Computed values

At the DFT-r2SCAN level, the Heusler InPt$_{2}$Sc (110) surface (film 9.2 angstroms in thickness) shows a mean NN distance of 2.738 Å, a film thickness (nucleus to nucleus) of 7.402 Å and a smallest interatomic separation of 2.677 Å.
According to DFT-HSE06, tetragonal NiLaSrO$_{4}$ (I4mm, No. 107) has a calculated band gap of 0.00 eV.
At the DFT-PBEsol level, cubic ordered VCoSi$_{0.25}$Ge$_{0.75}$ (P-43m, No. 215) (remark: doubtful) shows a reciprocal of the direction-averaged inverse hole effective mass of 1.406 m_0.
At the DFT-r2SCAN level, hexagonal ordered Hf$_{0.75}$Zr$_{0.25}$N (P-6m2, No. 187) shows an average DOS within approximately ±0.4 eV of the Fermi level of 0.234 states/eV per atom.
According to DFT (LDA), a neutral Al vacancy in AlPO4 (Cmcm) (48-atom cell) (remark: doubtful: the moment doesn't fit the electron count, so bands are partly filled on this k-mesh) has a total spin magnetic moment of the cell of 2.321 μB and a highest spin magnetic moment among all atomic sites of 0.596 μB.
At the MACE-MPA-0 (machine-learned potential) level, a tungsten atom occupying a niobium lattice site (WNb) in hexagonal MoNb$_{2}$Zr$_{3}$N$_{6}$ (P-6m2, No. 187) (1/8 substitution) shows a substitution energy of 1.99 eV.
According to DFT-HSE06, a neutral niobium-site vacancy (VNb) in tetragonal AlNb$_{2}$ (I4/mcm, No. 140) (24-atom host supercell, Nb-rich regime) (remark: doubtful: it includes the strain energy of another functional's geometry) has an E$_{f}$ of 3.36 eV.
According to BEEF-vdW, a (010) film of MnIr5 (about 11 Å thick, with Rh for the outermost Ir) has a work function Φ of 5.09 eV.
According to DFT-r2SCAN, trigonal Sr$_{3}$Al$_{3}$Si$_{2}$NbO$_{14}$ (P321, No. 150) (remark: doubtful) has a reciprocal of the direction-averaged inverse hole effective mass of 2.841 m_0.
At the MS-PBEl level, Cl substituting for Te (4-fold site) in Sc4N2Te3 (Pnma) (1 in 12) (remark: doubtful: the moment doesn't fit the electron count, so bands are partly filled on this k-mesh) shows a total spin magnetic moment of the cell of 0.621 μB and a highest spin magnetic moment among all atomic sites of 0.100 μB.
At the DFT-HSE06 level, a silver atom occupying a copper lattice site (AgCu) (next to 6 Pd and 2 Pt) in monoclinic Cu$_{6}$Pd$_{5}$Pt (C2/m, No. 12) (1/18 substitution) shows an average DOS within approximately ±0.4 eV of the Fermi level of 0.504 states/eV per atom.
At the DFT (LDA) level, Zr4Ta2C5 (C2/m) shows a formation energy per atom of -0.93 eV atom⁻¹.
At the DFT-PBEsol level, tetragonal ordered In$_{0.2}$Al$_{0.8}$P$_{0.2}$Sb$_{0.8}$ (I-4, No. 82) shows a S-wave velocity of the polycrystalline material of 2.598 km s⁻¹ and a θ$_{D}$ from elastic constants of 283.4 K.
At the DFT-HSE06 level, the (111) surface of Ba2OsH6 (Fm-3m) (18.4 Å film) shows a calculated band gap of 2.46 eV.
In experiments on BeO (P63mc), the band gap is 10.6 eV. At the DFT-HSE06 level, wurtzite beryllia (P6$_{3}$mc, No. 186) shows a calculated largest eigenvalue gap in the neighborhood of the Fermi level of 9.627 eV and a calculated E$_{LUMO}$ − E$_{HOMO}$ of 9.627 eV.
According to DFT-HSE06, orthorhombic AgKF$_{2}$ (Pmma, No. 51) has a calculated band gap of 3.07 eV.